[r2SCAN+rVV10] hydroxylated α-Al2O3(0001), with 15.3 bridging OH per nm², F atom (bonded to P) of intact adsorbed PF5, coverage 0.73 per nm² (remark: at best metastable, as a reacted form is lower; a bond of the surface opens): bond length F-P = 1.58 Å, height above the adsorbate-free surface's top heavy atom = 3.9 Å